Simulation summary

diamond cubic Si (Fd-3m), Mo on Si's site, charge 0, spin 1, about Td symmetry, nucleus: Mo with 4 Si at 2.44 to 2.45 Å, part of the defect and with the most spin | r2SCAN on HSE06 geometries (remark: not checked against measurements) | molybdenum-95 NQCC 0.00 MHz
MoO(CH3)Cl2/Mo(110) | rev-vdW-DF2 (remark: a bond is so stretched that an adsorbate may be little more than its pieces; some starts fell apart, so it may be short-lived) | maximum C–H bond distance in the adsorbate 1.15 Å | molybdenum–chlorine bond length in the adsorbate 2.47 Å | molybdenum–oxygen bond length in the adsorbate 1.88 Å
Ni2Al3 (P-3m1, trigonal), stoichiometric crystal | PBEsol + transition-state theory with r2SCAN vibrations (remark: the same calculation in r2SCAN missed its lab check on diffusion in compounds; leaves out a mechanism that could be faster; a lower path may exist) | Arrhenius activation energy of the c-axis mass-transport diffusion coefficient of Ni (not the tracer coefficient) at 300 °C 3.33 eV | log10 D_Ni (cm²/s) at 100 °C, ∥ c, net transport, not tracer -45.5 | log10 D_Ni (cm²/s) at 300 °C, ∥ c, net transport, not tracer -29.8 | log10 D_Ni (cm²/s) at 400 °C, ∥ c, net transport, not tracer -25.4
surface reaction CH2C(C)NH2_ads → CHC(C)NH2_ads + H_ads on single-crystal Co(0001) | rev-vdW-DF2 (remark: not checked against measurements) | ΔE of reaction with adsorbates at infinite separation -0.10 eV
orthorhombic Hf0.5Zr0.5O2(100) on amorphous SiO2, model's 36 Si atoms bonded to four O in the amorphous SiO2 in a stack | PBEsol on HSE06 geometries (remark: atoms' shifts narrowly missed their lab check; one small model of the interface; the alloy is an ordered stand-in; the frozen core made Si's shifts 12% too large in test molecules) | average initial-state Si 2p core-level shift relative to the mean binding energy inside the amorphous SiO2 -0.07 eV | lowest initial-state shift ΔEB of the Si 2p level relative to its mean in the interior of the amorphous SiO2 -0.56 eV | maximum initial-state Si 2p XPS chemical shift, measured from the mean peak position inside the amorphous SiO2 0.42 eV
quartz (silica) (P3221, trigonal), fluorine on the oxygen site adjacent to a hydrogen interstitial defect (F(O)–H(i)), charge -1, spin 1/2, about C1 symmetry, nucleus: Si with 3 O at 1.64 to 1.66 Å, 1 H at 1.82 Å and 1 Si at 2.58 Å, with the most spin | PBEsol on HSE06 geometries (remark: this charge is never the stable one; the isotropic part lacks core polarization) | Fermi-contact hyperfine coupling a for silicon-29 -747 MHz | A_dip(²⁹Si) (A∥ = A_iso + 2A_dip) -34.0 MHz
amorphous In-Ga-Zn oxide (In:Ga:Zn = 2:1:2), O atom (neighbours Zn at 1.97 Å (which has 4 O), Zn at 2.03 Å (4 O), In at 2.20 Å (5 O), In at 2.23 Å (6 O); 2.71 Å from the defect) at interstitial H (charge -1; as H on metal; nearest metals In at 1.9 Å, In at 2.0 Å, Zn at 3.1 Å, Zn at 3.3 Å and Zn at 3.5 Å) | r2SCAN (remark: not checked against measurements; a learned potential made the glass; usually not the lowest form at this charge; includes a lasting rearrangement of the glass; without the cell's charged background, about 0.2 eV higher per unit of positive charge; with the core hole its sign may differ) | ΔEB(O 1s, initial state) with respect to the pristine-film O average -0.21 eV | initial-state O 1s core-level binding energy shift relative to the same atom in the defect-free structure -0.26 eV
the reaction N2* → 2 N* on Si-terminated tetragonal MoSi2(112) precovered with 9.7 N per nm², 1.24 nm² cell | r2SCAN+rVV10//rev-vdW-DF2 (remark: the same calculation in rev-vdW-DF2 missed its lab check on clean surfaces' barriers; the surface itself rearranges; the layer has a lower arrangement that the search missed; may include a further rebuilding of the surface) | activation energy from the adsorbed reactant 0.63 eV
AlN(10-10), with one NH2 on each top Al and one H on each top N, band of the bend of NH bonded to three Al (the higher in wavenumber of 2 such; 2 modes per cell) at the reacting site before the step N-H* + HfCl4 → N-HfCl3* + HCl, 0.9 nm² cell | PBEsol (remark: not checked against measurements; rough, from few k-points) | in-plane infrared intensity Ix + Iy per cell 260 km/mol
amorphous multicomponent oxide with In, Ga and Zn cations in a mole ratio of 1:3:6, O atom (neighbours Ga at 1.94 Å (which has 5 O), Zn at 1.95 Å (3 O), Zn at 2.05 Å (5 O), In at 2.23 Å (6 O); 3.09 Å from the defect) at an O vacancy (charge +1; the missing O was bonded to 1 Ga and 3 Zn; nearest metals Zn at 1.8 Å, Zn at 2.1 Å, Zn at 2.3 Å, Ga at 2.7 Å and Zn at 2.9 Å) | LAK on r2SCAN geometries (remark: not checked against measurements; a learned potential made the glass; this form is never the stable one in HSE06) | oxygen-17 isotropic hyperfine coupling (HFC) -40.1 MHz | smallest-magnitude principal value of the ¹⁷O hyperfine tensor -31.2 MHz | ¹⁷O hyperfine coupling Ayy (intermediate-magnitude principal value) -31.4 MHz | oxygen-17 principal hyperfine parameter A of largest magnitude -57.6 MHz
gaseous InH3(NMe3), name: trihydrido(trimethylamine)indium | B2GP-PLYP-D3(BJ)//ωB97X-D3(BJ) (remark: not checked against measurements) | vertical ionization potential 9.36 eV | adiabatic IP (cation fragments into a weakly bound complex) 8.37 eV
tetragonal (P42/nmc) HfO2 with Al on 12.5% of the cation sites, Ge on 6.25% of the cation sites and compensating vacancies on 3.12% of the O sites, stress-free, one quasi-random Hf26Al4Ge2O62 cell | HSE06 on r2SCAN+rVV10 geometries (remark: not checked against measurements; the tetragonal cell is distorted, and is tetragonal only on average) | calculated band-gap energy (counting any defect levels) 5.7 eV
monoclinic zirconia (P21/c, monoclinic), zirconium interstitial (Zr(i)), charge +3, spin 1/2, about C1 symmetry, nucleus: Zr with 7 O at 2.01 to 2.36 Å and 1 Zr at 2.57 Å, 2.57 Å from the atom with the most spin | HSE06 (remark: hardly checked against measurements for such a metal; much of the isotropic part may be the PAW potential's error; the isotropic part is numerically unsure by about 3 MHz; the orbital term is left out, and may be large; the isotropic part lacks core polarization) | ⁹¹Zr hyperfine interaction tensor eigenvalue closest to zero -10.7 MHz | ⁹¹Zr hyperfine interaction tensor eigenvalue of second-largest magnitude 38.1 MHz | ⁹¹Zr hyperfine interaction tensor eigenvalue of greatest magnitude 42.6 MHz
isolated neutral He–V atom pair, lowest electronic state found, relative to the separate atoms | scalar-relativistic ωB97M-V (remark: not checked against measurements) | interaction potential at an internuclear distance of 1.2 Å 4.926 eV | interaction potential at an internuclear distance of 1.3 Å 3.089 eV | interaction potential at an internuclear distance of 1.4 Å 1.968 eV | interaction potential at an internuclear distance of 1.5 Å 1.297 eV | interaction potential at an internuclear distance of 1.6 Å 0.881 eV | interaction potential at an internuclear distance of 1.8 Å 0.488 eV
Al(CH3CH(CH2)CH3)(hfac) adsorbed on Al-terminated θ-CuAl2(001), hfac: hexafluoroacetylacetonate | RPBE//rev-vdW-DF2 (remark: the same calculation in rev-vdW-DF2 missed its lab check) | formation energy relative to Al(s), CH4(g), H2O(g), HF(g) and H2(g) 12.18 eV
gaseous Fe(NO), name: nitrosyliron | PBE0-D3(BJ)//ωB97X-D3(BJ) (remark: the doublet is spin-contaminated, so the true gap may differ much; a ground state's spin is unsure) | E_elec(S = 1/2) − E_elec(S = 3/2) 0.17 eV
aqueous Si-O scission with OH⁻ as the etching species (Si(OH)2F-OSiH3 cluster for SiO2), 1 further explicit water, etchant at 1 mol/L, associative path | PBE0-D3(BJ)/SMD//B3LYP-D4 (remark: this method missed its lab check; with so few waters the separated reactants lie too high, so the etchant seems too reactive) | overall free-energy barrier ΔG‡ (25 °C, largest climb from the reactants or any earlier minimum) 52.4 kJ/mol | log10 k (Eyring, per bond, k in s⁻¹, 25 °C, 1 M etchant) 3.6
CHCHC on O/Ir(111) at an O precoverage of 3.9 atoms/nm², 1.03 nm² cell | rev-vdW-DF2 | d(C_ads–Ir_surf), shortest 1.98 Å | maximum C-C bond length within the adsorbate 1.44 Å | maximum C–H bond distance in the adsorbate 1.10 Å
aqueous [Si(C7H5O3)(OH)3], tetrahedral, singlet, ligand bound by 1 carboxyl O, protonated at phenolic O; ligand, in any protonation state: salicylate | ωB97M-V/SMD//B3LYP-D4 with no outer waters | IAO-derived charge on the silicon atom 1.98 e | intrinsic atomic orbital charge on the salicylate ligand -0.55 e | average net charge per OH⁻ ligand from IAO population analysis -0.48 e | net atomic charge of the most positive H from IAO population analysis 0.434 e
the reaction SiClCH3* → SiCH3* + Cl* on Si-terminated NbSi2(10-12) | optB88-vdW//rev-vdW-DF2 (remark: the same calculation in rev-vdW-DF2 missed its lab check; only an estimate, as no saddle converged) | activation energy from the adsorbed reactant 0.26 eV
zinc blende GaN with Zn on 25% of the cation sites and Hf on 25% of the cation sites, stress-free, one quasi-random Ga24Zn12Hf12N48 cell | HSE06 on r2SCAN+rVV10 geometries (remark: not checked against measurements) | VBM position with the wurtzite VBM as zero, anion-aligned -0.07 eV | conduction band minimum relative to that of the wurtzite phase, anion-aligned -0.20 eV
NbCl5 adsorbed on the fluorinated α-Al2O3(0001) surface with a bridging F density of 15.3 nm⁻², coverage 0.73 per nm², intact | r2SCAN+rVV10 (remark: not checked against measurements) | energy of adsorption, negative when adsorption is favorable -0.39 eV
gas-phase abstraction reaction of H atoms with PtCl2(CO)2 to give PtCl(CO)2 and HCl | PW6B95-D3(BJ)//ωB97X-D3(BJ) (remark: the same calculation in ωB97M-V missed its lab check on transition metals' reaction enthalpies; strong spin-orbit coupling is left out) | heat of reaction ΔH at 298 K -109.7 kJ/mol
amorphous In-Ga-Zn oxide (In:Ga:Zn = 2:3:1), O atom (bonded to 1 In and 2 Ga; 2.57 Å from the defect) at an O vacancy (charge +2; the missing O was bonded to 1 In and 2 Ga; nearest metals In at 2.1 Å, Ga at 2.3 Å, Ga at 2.5 Å, Ga at 2.6 Å and Ga at 3.5 Å) | r2SCAN (remark: such values missed their lab check; a learned potential made the glass) | ¹⁷O quadrupole coupling constant (C_Q) 4.27 MHz | EFG asymmetry parameter η 0.80
clean (100) surface of TiN, reaction MoOCl4 → MoOCl3* + Cl* at a full inhibitor layer of butanal (bound by butanal → C4H7O* + ½ H2; 5.6 per nm²), less one molecule per cell,, 1.78 nm² cell, gas at 10 Pa | transition-state theory on rev-vdW-DF2//r2SCAN+rVV10 (remark: not checked against measurements; from a constrained structure, not a true saddle; other bonds change too; with estimated vibrations) | log10 of the reverse rate constant in s⁻¹ at 400 °C 12.0
dissociative electron attachment to gas-phase CF2ClI yielding CF2Cl⁻ + I | CCSD(T)//ωB97X-D3(BJ) (remark: not checked against measurements) | thermochemical reaction threshold ΔE(0 K) 0.01 eV
aqueous [MoCl5(H2O)]⁻, octahedral, triplet | B3LYP-D4/C-PCM with no outer waters | O-H bond distance (most positive H) 0.973 Å | zero-point energy 80.3 kJ/mol | molybdenum coordination number (CN) 6
P21/c HfO2 with 6.25% Y on the cation sublattice, 1.56% compensating vacancies on the O sublattice and sequential dopant filling of adjacent (010) cation planes (indexed in the polar cell), stress-free, Hf30Y2O63 cell | r2SCAN+rVV10 | beta angle of the monoclinic unit cell 99.2 ° | cell volume per cation 34.62 Å³
heavily doped Ge (Fd-3m) with P substituting for 0.781% of the host atoms (3.4×10²⁰ cm⁻³), periodic array of neutral dopants, at the undoped r2SCAN lattice, no spin-orbit coupling, conduction band edge taken at L | HSE06 on r2SCAN geometries (remark: this method missed its lab check; the Fermi level is uncertain; the sampled k-points may miss some valleys) | Fermi energy EF above the valence-band maximum (VBM) 0.969 eV | increase in the optical absorption threshold energy 0.299 eV
the gas-phase dissociative electron attachment e⁻ + SbHBr → SbH + Br⁻ | PBE0-D3(BJ)//ωB97X-D3(BJ) (remark: not checked against measurements) | thermochemical reaction threshold ΔE(0 K) -0.57 eV
beta-silicon nitride, cadmium on the silicon site (Cd(Si)), net spin 2 μB at charge 0 and 1 μB at charge -1 | HISS (remark: the spin is unsure; such values missed their lab check) | lattice relaxation energy in charge state 0, starting from the relaxed structure of charge state -1 0.79 eV | S (q = 0, from the q = -1 geometry) 14 | effective phonon energy ħΩ in charge state 0, along the 0/-1 configuration coordinate 48 meV | lattice relaxation energy in charge state -1, starting from the relaxed structure of charge state 0 0.92 eV | S (q = -1, from the q = 0 geometry) 15 | effective phonon energy ħΩ in charge state -1, along the 0/-1 configuration coordinate 53 meV
β-ZrF4(-111), reaction Zr(hfac)3* + F* + Hhfac(g) → Zr(hfac)4* + HF(g) at a top Zr atom (originally bonded to 6 F), 1.80 nm² cell | RPBE//r2SCAN+rVV10 (remark: not checked against measurements; a state may be metastable; crowded by its periodic images) | reaction energy ΔE for taking up the ligand 0.10 eV